When an In atom (with a share of the trapped electrons; neighbours O at 2.20, 2.24, 2.26 and 2.34 Å; nearest metal Zn at 2.70 Å; 3.88 Å from the defect) at interstitial H (charge -1; as a hydroxyl; nearest metals In at 2.5 Å, In at 2.7 Å, Ga at 2.9 Å, In at 3.0 Å and Ga at 3.0 Å) in underdense amorphous InGaZnO$_{4}$ of density 5.53 g/cm³ is calculated with HSE06 on r2SCAN geometries (remark: such values missed their lab check, which had only other elements; a learned potential made the glass; it may ionize in a larger cell; metals trap two of the electrons, and in HSE06 such forms are almost never as stable as charge +1), the nuclear quadrupole interaction constant C_Q(¹¹⁵In) is -204 MHz and the EFG tensor asymmetry is 0.46.